Simulation summary

O3 adsorbed on bare monoclinic ZrO2(001), coverage 0.93 per nm², intact; r2SCAN+rVV10 (remark: the surface is metastable, as it has a lower form; at best metastable, as a reacted form is lower in r2SCAN+rVV10; a bond of the surface opens); total Bader charge summed over the adsorbate atoms, net of nuclear charge -0.75 e; ΔE$_{vac}$ on adsorption 0.23 eV
SiIOCH(CH$_{2}$N(CH$_{3}$)$_{2}$)(CH$_{3}$) on the NiSi(010) surface terminated by both Ni and Si (axes b < a < c); rev-vdW-DF2 (remark: some starts fell apart, so it may be short-lived); q$_{Bader}$(ads) -0.24 e; Δφ on adsorption at 1.16 nm² per adsorbate -1.13 eV; highest-frequency harmonic mode of the adsorbate 3073 cm^-1
I/Mo$_{3}$Si(110) (adatom, Si-terminated surface, preadsorbed PF$_{3}$ at 3.7 nm⁻²), slab cell with a surface area of 1.35 nm²; rev-vdW-DF2; q$_{Bader}$(ads) -0.30 e; ΔΦ (after minus before adsorption) 0.00 eV; highest-frequency harmonic mode of the adsorbate 107 cm^-1
F adatom on Si-terminated tetragonal WSi$_{2}$(112) at an F precoverage of 16.9 nm⁻², slab cell with a surface area of 1.24 nm²; rev-vdW-DF2 (remark: the surface itself rearranges; the layer rearranges into a lower form than its reference; the layer has a lower arrangement that the search missed; may include a further rebuilding of the surface); q$_{Bader}$(ads) -0.82 e; ΔΦ (after minus before adsorption) -0.15 eV; highest-frequency harmonic mode of the adsorbate 704 cm^-1
Al(CH3)2 adsorbed on Al/Co-terminated CoAl(110) precovered with 3.3 PF3 per nm², 0.91 nm² cell; rev-vdW-DF2 (remark: an adsorbed state may be short-lived); q$_{Bader}$(ads) 0.67 e; ΔΦ (after minus before adsorption) -0.27 eV; highest-frequency harmonic mode of the adsorbate 3014 cm^-1
atomic Si adsorbed on Si-terminated MnP-type RhSi(011) (axes b < a < c) precovered with 12.6 Si per nm², slab cell with a surface area of 1.58 nm²; rev-vdW-DF2 (remark: the surface itself rearranges; the search may have missed a lower arrangement of the layer); q$_{Bader}$(ads) 0.02 e; ΔΦ (after minus before adsorption) 0.05 eV; highest-frequency harmonic mode of the adsorbate 294 cm^-1
AlH(CH3)2 adsorbed on Al-terminated γ-TiAl(110) precovered with 8.8 Cl per nm², 1.37 nm² cell; rev-vdW-DF2 (remark: the surface itself rearranges; the layer rearranges into a lower form than its reference; it may split as it lands; the layer has a lower arrangement that the search missed; the search may have missed a lower arrangement of the layer; may include a further rebuilding of the surface; the layer is metastable); q$_{Bader}$(ads) 0.06 e; ΔΦ (after minus before adsorption) -0.35 eV; highest-frequency harmonic mode of the adsorbate 3029 cm^-1
(CH3)2NNH2 adsorbed on Ru(0001) precovered with 1.3 dmpd per nm², 1.59 nm² cell, dmpd: 2,4-dimethylpentadienyl; rev-vdW-DF2; q$_{Bader}$(ads) 0.11 e; ΔΦ (after minus before adsorption) -0.61 eV; highest-frequency harmonic mode of the adsorbate 3305 cm^-1
CH$_{3}$N(CH$_{3}$)CHCH on Al-terminated NiAl(100); rev-vdW-DF2; q$_{Bader}$(ads) -2.17 e; Δφ on adsorption at 1.0 nm² per adsorbate -0.71 eV; highest-frequency harmonic mode of the adsorbate 3034 cm^-1
(3-dimethylaminopropyl)dimethylindium adsorbed on hydroxylated bixbyite In2O3(111), with 3.4 bridging OH per nm², 0.56 intact molecules per nm²; r2SCAN+rVV10 (remark: partly dissociated, with a bond stretched by over 18%; electrons probably enter the slab's conduction band, so it's sensitive to the cell and method; a bond of the surface opens); total Bader charge summed over the adsorbate atoms, net of nuclear charge 1.18 e; ΔE$_{vac}$ on adsorption -0.73 eV
CH$_{3}$C(CH)N on the Al/Cu-terminated (101) facet of the θ phase of CuAl$_{2}$; rev-vdW-DF2 (remark: the surface itself rearranges); q$_{Bader}$(ads) -2.33 e; Δφ on adsorption at 1.41 nm² per adsorbate -0.36 eV; highest-frequency harmonic mode of the adsorbate 3032 cm^-1
cyclo-C(CH$_{2}$CH$_{3}$)CH$_{2}$CH$_{2}$CH$_{2}$CH$_{2}$ adsorbed on the Co/Si-terminated CoSi$_{2}$(110) surface; rev-vdW-DF2; q$_{Bader}$(ads) -0.55 e; Δφ on adsorption at 1.21 nm² per adsorbate -0.59 eV; highest-frequency harmonic mode of the adsorbate 3009 cm^-1
Ir(CH$_{2}$CHCH$_{2}$)$_{3}$ adsorbed on Ir(211) with a precoverage of 7.7 NH nm⁻², slab cell with a surface area of 1.82 nm²; rev-vdW-DF2; q$_{Bader}$(ads) -0.37 e; ΔΦ (after minus before adsorption) -0.04 eV; highest-frequency harmonic mode of the adsorbate 3083 cm^-1
Sc(Me-amd)Cp2 adsorbed on Al/Sc-terminated Al3Sc(111) precovered with 2.0 (Cp) per nm², 2.03 nm² cell, Me-amd: N,N'-dimethylacetamidinate; rev-vdW-DF2; q$_{Bader}$(ads) -0.07 e; ΔΦ (after minus before adsorption) -0.30 eV; highest-frequency harmonic mode of the adsorbate 3149 cm^-1
SiHCl2 adsorbed on Si-terminated PtSi(011) (axes b < a < c) precovered with 15.8 Si per nm², 1.58 nm² cell; rev-vdW-DF2 (remark: the surface itself rearranges; the layer rearranges into a higher form than its reference, and a lower one may exist; the search may have missed a lower arrangement of the layer); q$_{Bader}$(ads) -0.21 e; ΔΦ (after minus before adsorption) 0.29 eV; highest-frequency harmonic mode of the adsorbate 2151 cm^-1
H2 adsorbed on Al-terminated Al3Ta(110) precovered with 6.5 I per nm², 1.4 nm² cell; rev-vdW-DF2 (remark: the layer has a lower arrangement that the search missed); q$_{Bader}$(ads) -0.01 e; ΔΦ (after minus before adsorption) 0.00 eV; highest-frequency harmonic mode of the adsorbate 4277 cm^-1